Computed values

amorphous Al68Mg25B7 oxide | r2SCAN+rVV10 (remark: a learned potential made the glass) | density 3.000 g/cm³ | Young's modulus 135 GPa | mean coordination of the cations 4.45 | mean bond length 1.835 Å | formation energy -3.11 eV/atom
amorphous Ta78Hf17Si5 oxide | r2SCAN+rVV10 (remark: a learned potential made the glass) | density 7.822 g/cm³ | Young's modulus 107 GPa | mean coordination of the cations 5.82 | mean bond length 1.987 Å | formation energy -3.12 eV/atom
melt-quenched amorphous titanium barium zirconium oxide (Ba/(Ti+Ba+Zr) = 0.08, Zr/(Ti+Ba+Zr) = 0.06) | r2SCAN+rVV10 (remark: a learned potential made the glass) | density 4.228 g/cm³ | Young's modulus 112 GPa | mean coordination of the cations 5.98 | mean bond length 2.070 Å | formation energy -3.36 eV/atom
melt-quenched amorphous Si–Te (11 at.% Si and 89 at.% Te) | r2SCAN+rVV10 (remark: a learned potential made the glass) | density 5.333 g/cm³ | Young's modulus 18.5 GPa | mean coordination 2.41 | mean bond length 2.741 Å | formation energy 0.0930 eV/atom
melt-quenched amorphous Hf-Al-O-N (cation ratio Hf:Al = 51:49, N/(N+O) = 0.34) | r2SCAN+rVV10 (remark: a learned potential made the glass) | density 7.097 g/cm³ | Young's modulus 166 GPa | mean coordination of the cations 5.15 | mean bond length 2.005 Å | formation energy -2.76 eV/atom
melt-quenched amorphous Hf-Y-Sr-O-N (cation ratio Hf:Y:Sr = 80:12:8, N/(N+O) = 0.06) | r2SCAN+rVV10 (remark: a learned potential made the glass) | density 8.437 g/cm³ | Young's modulus 123 GPa | mean coordination of the cations 6.26 | mean bond length 2.174 Å | formation energy -3.59 eV/atom
melt-quenched amorphous Si-Al-B-O-N (cation ratio Si:Al:B = 81:10:9, N/(N+O) = 0.75) | r2SCAN+rVV10 (remark: a learned potential made the glass) | density 2.921 g/cm³ | Young's modulus 218 GPa | mean coordination of the cations 3.97 | mean bond length 1.717 Å | formation energy -1.48 eV/atom
melt-quenched amorphous aluminum hafnium oxide (Hf/(Al+Hf) = 0.14) | r2SCAN+rVV10 (remark: a learned potential made the glass) | density 4.347 g/cm³ | Young's modulus 164 GPa | mean coordination of the cations 4.89 | mean bond length 1.866 Å | formation energy -3.30 eV/atom